## ZrAl2CaO6 in P4/mmm
rigid-ion Morse (force field) results
remark: without LO-TO splitting
highest-frequency Γ mode without LO–TO splitting: 893 cm⁻¹